{"formula": "α-cristobalite SiO2(101) with 4.9 single silanols per nm²", "case": "reaction O-H* + PO(OMe)3 → O-PO(OMe)2* + MeOH (first ligand exchange), 1.63 nm² cell", "xc": "transition-state theory on ωB97M-V//r2SCAN+rVV10", "remark": "r2SCAN+rVV10 missed its lab check on barriers", "lg(r/s⁻¹) per free surface site, gas → TS, 1 Torr, 200 °C": -10.8, "lg(r/s⁻¹) per free surface site, gas → TS, 1 Torr, 300 °C": -9.2, "lg(r/s⁻¹) per free surface site, gas → TS, 1 Torr, 400 °C": -8.0, "log10 of the rate constant in s⁻¹ from the adsorbed state at 100 °C": -14.9, "log10 of the rate constant in s⁻¹ from the adsorbed state at 200 °C": -9.3, "log10 of the rate constant in s⁻¹ from the adsorbed state at 300 °C": -5.7}
{"formula": "bare Si(100), with buckled dimers (p(2×2))", "case": "reaction SiCl4 → SiCl3* + Cl* (dissociative adsorption), 1.18 nm² surface cell", "xc": "transition-state theory on r2SCAN+rVV10", "remark": "this method missed its lab check on barriers", "log_10 r for barrier crossing from the gas phase (r in s⁻¹ per unoccupied site, p = 1 Torr, T = 100 °C)": 3.3, "log_10 r for barrier crossing from the gas phase (r in s⁻¹ per unoccupied site, p = 1 Torr, T = 200 °C)": 3.0, "log_10 r for barrier crossing from the gas phase (r in s⁻¹ per unoccupied site, p = 1 Torr, T = 300 °C)": 2.8, "log_10 r for barrier crossing from the gas phase (r in s⁻¹ per unoccupied site, p = 1 Torr, T = 400 °C)": 2.6, "log10 of the rate constant (s⁻¹) for reaction from the adsorbed state at 100 °C": 9.0, "log10 of the rate constant (s⁻¹) for reaction from the adsorbed state at 200 °C": 9.7}
{"formula": "bare MgO(100)", "case": "etch step CH3F(g) → CH3 (on 1 O) + F (on 1 Mg) (CH3F breaking its C-F bond), 1.41 nm² cell", "xc": "transition-state theory on rev-vdW-DF2//r2SCAN+rVV10", "remark": "not checked against measurements", "common logarithm of the rate in s⁻¹ per empty site for crossing the barrier from the gas at 1 Torr and 25 °C": -27.2, "common logarithm of the rate in s⁻¹ per empty site for crossing the barrier from the gas at 1 Torr and 250 °C": -14.4, "common logarithm of the rate in s⁻¹ per empty site for crossing the barrier from the gas at 1 Torr and 600 °C": -7.4, "log10 of the rate constant in s⁻¹ for reaction from the adsorbed state at 25 °C": -22.1, "log10 of the rate constant in s⁻¹ for reaction from the adsorbed state at 250 °C": -7.5, "log10 of the rate constant in s⁻¹ for reaction from the adsorbed state at 600 °C": 0.3}
{"formula": "H-covered Ge(111)", "case": "reaction SiH4(g) + H* → SiH3* + H2(g) (exchange with a surface group; the molecule's Si atom gives one of its own H atoms to the leaving group, and takes the surface's) at a surface Ge atom, surface cell area 1.25 nm²", "xc": "transition-state theory on HSE06-D3(BJ)//r2SCAN+rVV10", "remark": "not checked against measurements", "lg(r/s⁻¹) per free surface site, gas → TS, 1 Torr, 300 °C": -13.5, "lg(r/s⁻¹) per free surface site, gas → TS, 1 Torr, 400 °C": -10.7, "lg(r/s⁻¹) per free surface site, gas → TS, 1 Torr, 500 °C": -8.5, "log10 of the rate constant in s⁻¹ from the adsorbed state at 300 °C": -6.7, "log10 of the rate constant in s⁻¹ from the adsorbed state at 400 °C": -3.7}
{"formula": "Si0.5Ge0.5(100)-2×1 with one H saturating the dangling bond of each dimer atom", "case": "etch step (*Ge)(*GeH)(*Si)Si(OH) + H2O(g) → (*GeH)(*Si)Si(OH)2 + *GeH (H2O breaking the Si-Ge back bond), reactant geometry at Si: r(Si–O) = 1.66, r(Si–Si) = 2.36, r(Si–Ge) = 2.40 and 2.47 Å, scissile bond 2.40 Å, A_cell = 1.22 nm²", "xc": "transition-state theory on rev-vdW-DF2//r2SCAN+rVV10", "remark": "r2SCAN+rVV10 missed its lab check on barriers; one random arrangement of the alloy", "common logarithm of the rate in s⁻¹ per empty site for crossing the barrier from the gas at 1 Torr and 25 °C": -14.3, "common logarithm of the rate in s⁻¹ per empty site for crossing the barrier from the gas at 1 Torr and 250 °C": -7.5, "common logarithm of the rate in s⁻¹ per empty site for crossing the barrier from the gas at 1 Torr and 600 °C": -3.8, "log10 of the rate constant in s⁻¹ for reaction from the adsorbed state at 25 °C": -11.9, "log10 of the rate constant in s⁻¹ for reaction from the adsorbed state at 250 °C": -2.1, "log10 of the rate constant in s⁻¹ for reaction from the adsorbed state at 600 °C": 3.1}
{"formula": "beta-Si3N4 (0001) surface bearing 6.0 NH2 and 6.0 NH per nm²", "case": "etch step (*N)2SiF2 + FNO(g) → (*N)SiF3 + *N(NO) (FNO breaking the Si-N back bond; once the site has reacted with 1 HF; the site also has a dative bond to *NH2), surface unit cell of 1.50 nm²", "xc": "transition-state theory on HSE06-D3(BJ)//r2SCAN+rVV10", "remark": "r2SCAN+rVV10 missed its lab check on barriers; a lower path may exist", "log10 of the pseudo-first-order rate constant in s⁻¹ per free site, from the gas at 1 Torr and 25 °C": -6.3, "log10 of the pseudo-first-order rate constant in s⁻¹ per free site, from the gas at 1 Torr and 250 °C": -3.7, "log10 of the pseudo-first-order rate constant in s⁻¹ per free site, from the gas at 1 Torr and 600 °C": -2.1, "log10 of the rate constant (s⁻¹) from the adsorbed state at 25 °C": -0.3, "log10 of the rate constant (s⁻¹) from the adsorbed state at 250 °C": 4.2, "log10 of the rate constant (s⁻¹) from the adsorbed state at 600 °C": 6.7}
{"formula": "otherwise H-covered 4H-SiC(0001) with bilayer steps", "case": "reaction GeH4(g) → GeH3* + H* (dissociative adsorption; GeH3 goes to the C atom and H to the Si atom) at an atom of a step's edge and the lower terrace's nearest (bare C and bare Si), 2.62 nm² cell", "xc": "transition-state theory on rev-vdW-DF2//r2SCAN+rVV10", "remark": "r2SCAN+rVV10 missed its lab check on barriers; a barrierless path may exist; a lower path may exist", "lg(r/s⁻¹) per free surface site, gas → TS, 1 Torr, 1100 °C": 4.0, "lg(r/s⁻¹) per free surface site, gas → TS, 1 Torr, 1350 °C": 4.0, "lg(r/s⁻¹) per free surface site, gas → TS, 1 Torr, 1600 °C": 4.1}
{"formula": "fluorinated (110) surface of rutile SnO2 bearing 9.3 F atoms per nm²", "case": "ligand transfer F* + AlCl(CH3)2 → CH3* + AlFCl(CH3), which hands CH3 to a top Sn atom (originally bonded to 5 O and 1 F), surface unit cell of 1.29 nm²", "xc": "transition-state theory on RPBE//r2SCAN+rVV10", "remark": "r2SCAN+rVV10 missed its lab check on barriers; a barrierless path may exist; a higher saddle may lie on the way; a lower path may exist; much of the barrier may be the way back from a partly reacted state; other bonds change too; sensitive to the slab's thickness; the path was followed in a higher electronic state", "log10 of the pseudo-first-order rate constant in s⁻¹ per free site, from the gas at 1 Torr and 350 °C": -6.2}
{"formula": "a-HfO2 surface, F surface density 6.7 nm⁻²", "case": "etch step *HfF5 + HCl(g) → *HfF5-Cl + H (on 1 O) (HCl splitting its H-Cl bond), at a site where one Hf atom starts bonded to F at 1.89, F at 2.06, F at 2.09, F at 2.15, F at 2.16, O at 1.96 Å, 1.19 nm² cell", "xc": "transition-state theory on HSE06-D3(BJ)//r2SCAN+rVV10", "remark": "not checked against measurements; one patch of a glass that a learned potential made; one site of one small amorphous model; the surface is metastable, as it has a lower form", "log10 of the pseudo-first-order rate constant in s⁻¹ per free site, from the gas at 1 Torr and 25 °C": 2.7, "log10 of the pseudo-first-order rate constant in s⁻¹ per free site, from the gas at 1 Torr and 250 °C": 2.5, "log10 of the pseudo-first-order rate constant in s⁻¹ per free site, from the gas at 1 Torr and 600 °C": 2.5, "log10 of the rate constant (s⁻¹) from the adsorbed state at 25 °C": 5.5, "log10 of the rate constant (s⁻¹) from the adsorbed state at 250 °C": 8.1, "log10 of the rate constant (s⁻¹) from the adsorbed state at 600 °C": 9.4}
{"formula": "2×1-reconstructed Ge(001), otherwise H-terminated", "case": "reaction Ge2H6(g) → GeH3* + GeH3* (dissociative adsorption; GeH3 goes to the Sn atom and GeH3 to the Ge atom) at the two atoms of one dimer (bare Ge and bare Sn), surface cell area 2.56 nm²", "xc": "transition-state theory on HSE06-D3(BJ)//r2SCAN+rVV10", "remark": "r2SCAN+rVV10 missed its lab check on barriers; a lower path may exist", "lg(r/s⁻¹) per free surface site, gas → TS, 1 Torr, 300 °C": -2.6, "lg(r/s⁻¹) per free surface site, gas → TS, 1 Torr, 400 °C": -2.0, "lg(r/s⁻¹) per free surface site, gas → TS, 1 Torr, 500 °C": -1.4, "log10 of the rate constant in s⁻¹ from the adsorbed state at 300 °C": 2.4, "log10 of the rate constant in s⁻¹ from the adsorbed state at 400 °C": 3.9, "log10 of the rate constant in s⁻¹ from the adsorbed state at 500 °C": 5.1}
{"formula": "GaN(10-10) with coadsorbed OH (one on each surface Ga) and H (one on each surface N)", "case": "etch step *Ga + *OH + HF(g) → *Ga-F + H2O(g) (HF turning OH into H2O), 0.99 nm² supercell", "xc": "transition-state theory on RPBE//r2SCAN+rVV10", "remark": "not checked against measurements; the products lie above the transition state", "common logarithm of the rate in s⁻¹ per empty site for crossing the barrier from the gas at 1 Torr and 600 °C": 1.9, "log10 of the rate constant in s⁻¹ for reaction from the adsorbed state at 25 °C": 5.6, "log10 of the rate constant in s⁻¹ for reaction from the adsorbed state at 250 °C": 8.4, "log10 of the rate constant in s⁻¹ for reaction from the adsorbed state at 600 °C": 9.9}
{"formula": "clean Si(001)-(2×1) with a subsurface As atom under the reaction site", "case": "reaction SiH2Cl2(g) → SiHCl2* + H* (dissociative adsorption) at the two atoms of one dimer (bare Si and bare Si), surface cell area 2.36 nm²", "xc": "transition-state theory on HSE06-D3(BJ)//r2SCAN+rVV10", "remark": "r2SCAN+rVV10 missed its lab check on barriers; its electronic state is in doubt", "lg(r/s⁻¹) per free surface site, gas → TS, 1 Torr, 400 °C": 2.1, "lg(r/s⁻¹) per free surface site, gas → TS, 1 Torr, 600 °C": 2.0, "lg(r/s⁻¹) per free surface site, gas → TS, 1 Torr, 800 °C": 1.9, "lg(r/s⁻¹) per free surface site, gas → TS, 1 Torr, 1000 °C": 1.9, "log10 of the rate constant in s⁻¹ from the adsorbed state at 400 °C": 10.0, "log10 of the rate constant in s⁻¹ from the adsorbed state at 600 °C": 10.5}
{"formula": "amorphous Si2N2O with 1.7 NH2, 3.4 OH and 3.4 NH per nm²", "case": "reaction NH2* + H2O2 → OOH* + NH3 (surface group's replacement), surface cell area 1.18 nm²", "xc": "transition-state theory on r2SCAN+rVV10", "remark": "not checked against measurements; its edge-sharing tetrahedra may be unusually reactive; one patch of a glass that a learned potential made", "lg(r/s⁻¹) per free surface site, gas → TS, 1 Torr, 100 °C": 0.4, "lg(r/s⁻¹) per free surface site, gas → TS, 1 Torr, 200 °C": 0.2, "lg(r/s⁻¹) per free surface site, gas → TS, 1 Torr, 300 °C": 0.1, "lg(r/s⁻¹) per free surface site, gas → TS, 1 Torr, 400 °C": 0.1, "log10 of the rate constant in s⁻¹ from the adsorbed state at 100 °C": 2.0, "log10 of the rate constant in s⁻¹ from the adsorbed state at 200 °C": 3.9}
{"formula": "LaF3(0001)", "case": "ligand transfer F* + SiCl4 → Cl* + SiFCl3, which hands Cl to a top La atom (originally bonded to 9 F), 1.33 nm² cell", "xc": "transition-state theory on ωB97M-V//r2SCAN+rVV10", "remark": "r2SCAN+rVV10 missed its lab check on barriers; other bonds change too", "log10 of the pseudo-first-order rate constant in s⁻¹ per free site, from the gas at 1 Torr and 150 °C": 4.0, "log10 of the pseudo-first-order rate constant in s⁻¹ per free site, from the gas at 1 Torr and 250 °C": 3.5, "log10 of the pseudo-first-order rate constant in s⁻¹ per free site, from the gas at 1 Torr and 350 °C": 3.2, "log10 of the rate constant (s⁻¹) from the adsorbed state at 150 °C": 8.2, "log10 of the rate constant (s⁻¹) from the adsorbed state at 250 °C": 9.1, "log10 of the rate constant (s⁻¹) from the adsorbed state at 350 °C": 9.7}
{"formula": "clean Ge0.875Sn0.125(001)-(2×1) at the in-plane lattice constant of Ge (−1.9% strain)", "case": "reaction AsH3(g) → AsH2* + H* (dissociative adsorption) at the two atoms of one dimer (bare Ge and bare Ge), surface cell area 2.56 nm²", "xc": "transition-state theory on RPBE//r2SCAN+rVV10", "remark": "r2SCAN+rVV10 missed its lab check on barriers; one random arrangement of the alloy", "lg(r/s⁻¹) per free surface site, gas → TS, 1 Torr, 300 °C": -2.9, "lg(r/s⁻¹) per free surface site, gas → TS, 1 Torr, 400 °C": -2.1, "lg(r/s⁻¹) per free surface site, gas → TS, 1 Torr, 500 °C": -1.5}
{"formula": "YF3(010)", "case": "ligand transfer F* + SiCl2(CH3)2 → Cl* + SiFCl(CH3)2, which hands Cl to a top Y atom (originally bonded to 8 F), 1.66 nm² cell", "xc": "transition-state theory on rev-vdW-DF2//r2SCAN+rVV10", "remark": "r2SCAN+rVV10 missed its lab check on barriers; a higher saddle may lie on the way; the saddle covers only a later part of the step", "log10 of the pseudo-first-order rate constant in s⁻¹ per free site, from the gas at 1 Torr and 150 °C": -2.2, "log10 of the pseudo-first-order rate constant in s⁻¹ per free site, from the gas at 1 Torr and 250 °C": -1.7, "log10 of the pseudo-first-order rate constant in s⁻¹ per free site, from the gas at 1 Torr and 350 °C": -1.2, "log10 of the rate constant (s⁻¹) from the adsorbed state at 150 °C": 4.8, "log10 of the rate constant (s⁻¹) from the adsorbed state at 250 °C": 6.2, "log10 of the rate constant (s⁻¹) from the adsorbed state at 350 °C": 7.1}
{"formula": "otherwise clean GaAs(110)", "case": "reaction PH3(g) + CH3* → PH2* + CH4(g) (exchange with a surface group; the molecule's H atom bonds to the surface group's C atom, and the rest of the molecule stays on the surface) at a surface Ga atom, a neighbouring As bears H, 1.35 nm² cell", "xc": "transition-state theory on rev-vdW-DF2//r2SCAN+rVV10", "remark": "not checked against measurements", "lg(r/s⁻¹) per free surface site, gas → TS, 1 Torr, 400 °C": -1.7, "lg(r/s⁻¹) per free surface site, gas → TS, 1 Torr, 550 °C": -1.0, "lg(r/s⁻¹) per free surface site, gas → TS, 1 Torr, 700 °C": -0.5, "log10 of the rate constant in s⁻¹ from the adsorbed state at 400 °C": 3.8, "log10 of the rate constant in s⁻¹ from the adsorbed state at 550 °C": 5.2, "log10 of the rate constant in s⁻¹ from the adsorbed state at 700 °C": 6.3}